[DFT-PBEsol] monoclinic Sb3AsS3 in No. 11: formation energy = -0.17 eV/atom
[DFT (r2SCAN)] Ti4C2AsSe in P-6m2: formation energy = -1.15 eV/atom
[DFT (r2SCAN)] YMn2Al2 in I4/mmm (remark: not the ground state; doubtful): formation energy = -0.26 eV/atom
[DFT-PBEsol] triclinic AuKSe2O8 in No. 2: formation energy = -0.77 eV/atom
[MACE-MPA-0 (machine-learned potential)] cubic PtSrGe in No. 198: formation energy = -0.89 eV/atom
[SevenNet-0 (machine-learned potential)] monoclinic Pt3TiS8 in No. 12 (remark: doubtful: it includes the strain energy of another functional's geometry): formation energy = -0.57 eV/atom
[DFT (r2SCAN)] Hf2AuAl in I4/mmm: formation energy = -0.43 eV/atom
[rVV10] monoclinic C10H24As2O4 in No. 12: formation energy = -0.28 eV/atom
[BEEF-vdW] orthorhombic AuAgK2Cl5F in No. 42 (remark: doubtful: it includes the strain energy of another functional's geometry): formation energy = -1.26 eV/atom
[AM05] trigonal Ag2ScCaGe2 in No. 164 (remark: doubtful: it includes the strain energy of another functional's geometry): formation energy = -0.50 eV/atom
[DFT (r2SCAN)] rhombohedral TiBiO3 in No. 167: formation energy = -2.21 eV/atom
[MS2] tetragonal SrK2Sb2O7 in No. 139: formation energy = -2.02 eV/atom
[rVV10] triclinic C10H7F2NO3S in No. 2: formation energy = -0.42 eV/atom
[hybrid DFT (HSE06)] cubic CoMoSi in No. 216: formation energy = 0.00 eV/atom
[DFT (LDA)] tetragonal In2PdAgZr2Mg2 in No. 115 (remark: doubtful: it includes the strain energy of another functional's geometry): formation energy = -0.33 eV/atom
[PET-MAD-S 1.6 (machine-learned potential)] Ruddlesden–Popper K3Cd2F7 in I4/mmm: formation energy = -2.75 eV/atom